Crystal	System	Functional	Remark	Shortest bond length Ga-N [Å]	Longest bond length Ga-N [Å]	Bond length Ga-O (to the adsorbate) [Å]
bare GaN(10-10)	surface Ga atom (bonded to 3 N, and to O of the adsorbate; 0.1 Å below the adsorbate-free surface's top heavy atom) beside intact adsorbed H2O2, coverage 1.01 per nm²	r2SCAN+rVV10	at best metastable, as a reacted form is lower	1.84	1.92	2.05